Calculated properties

## Nb3Ge2 (P4/mbm)
r2SCAN meta-GGA results
unscreened Drude ħω_p: 3.74 eV
minimum Drude plasma frequency over polarization directions: 2.70 eV
lowest plasmon excitation energy: 20.13 eV
Q_LSP (−ε′/ε″) at 633 nm: 0.06
αs (opaque sample): 42 %
visible light transmission (VLT) through a 10 nm film: 25 %

## In6GaBi2 (Amm2, No. 38)
r²SCAN+rVV10 results
shortest In–Ga distance: 2.93 Å
shortest In–Bi distance: 3.06 Å